DFT results

MgAl2O4 spinel in Fd-3m / DFT-HSE06 / net magnetization: 0.00 μB per atom
Au3 Rb2 Tl1 in Pmma, orthorhombic / r2SCAN+rVV10 / net magnetization: 0.00 μB per atom
MgMnI6 in R3 / r2SCAN+rVV10 / net magnetization: 0.38 μB per atom
Ca1 Li2 O4 Ti1 in Pnma, orthorhombic / DFT-r2SCAN / net magnetization: 0.00 μB per atom
LiNiP in P4/nmm / DFT-r2SCAN / net magnetization: 0.00 μB per atom
Li1 P1 Pb1 in P6<sub>3</sub>mc, hexagonal / DFT-r2SCAN / net magnetization: 0.00 μB per atom
Ti2Cu2Ga in P4/mbm / DFT-r2SCAN / net magnetization: 0.00 μB per atom
F1 H1 Li4 Pd2 in P3m1, trigonal / DFT-r2SCAN / net magnetization: 0.00 μB per atom
B2 Ba1 O6 Sn1 in R-3, rhombohedral / DFT-r2SCAN / net magnetization: 0.00 μB per atom
Al1 Ce1 Ni1 in P-62m, hexagonal / DFT-r2SCAN / net magnetization: 0.00 μB per atom
Zr2AlN in P63/mmc / DFT-r2SCAN / net magnetization: 0.00 μB per atom
F6 H1 N1 in I-4m2, tetragonal / DFT-r2SCAN / net magnetization: 0.00 μB per atom
Al1 Lu1 O5 Sn1 in Pbam, orthorhombic / DFT-r2SCAN / net magnetization: 0.00 μB per atom
B2 Cs2 O5 Pb1 in C2, monoclinic / DFT-r2SCAN / net magnetization: 0.00 μB per atom
Al4 Be4 P8 Y1 in P-3m1, trigonal / DFT-r2SCAN / net magnetization: 0.00 μB per atom
Ag1 Tc1 Ti2 in P4/mmm, tetragonal / DFT-PBE / net magnetization: 0.00 μB per atom